Computed values

Calculations on the reaction N2H4* → 2 NH2* on Ir(211) precovered with 12.8 F per nm² (1.09 nm² cell) with rev-vdW-DF2 (remark: this method missed its lab check on clean surfaces' barriers; the layer rearranges into a higher form than its reference, and a lower one may exist; any barrier to entering the layer is left out) yield an apparent activation energy relative to the gas-phase reactant of -2.19 eV.

Calculations on the reaction chd* → cyclo[CH2CHCHCHCHCH]* + H* on Rh(111) precovered with 1.9 (EtCp) per nm² (1.57 nm² cell, chd: 1,3-cyclohexadiene) with rev-vdW-DF2 (remark: this method missed its lab check on clean surfaces' barriers; any barrier to entering the layer is left out) yield an apparent activation energy relative to the gas-phase reactant of -1.70 eV.

With rev-vdW-DF2, we obtain for the reaction (CH3)2NNH2* → CH3N(CH2)NH2* + H* on Ru(0001) precovered with 1.9 (MeCp) per nm² (1.59 nm² cell) (remark: this method missed its lab check on clean surfaces' barriers; any barrier to entering the layer is left out) an apparent activation energy relative to the gas-phase reactant of -0.70 eV.

Calculations on the reaction Mo(CH2CHCH2)Cp(CO)2* → Mo(CH2CHCH2)(CO)2* + (Cp)* on Mo(321) precovered with 10.8 H per nm² (1.67 nm² cell) with RPBE//rev-vdW-DF2 (remark: the barrier may be too high, as the path starts above the reactants' lowest state) yield an apparent activation energy relative to the gas-phase reactant of 1.03 eV.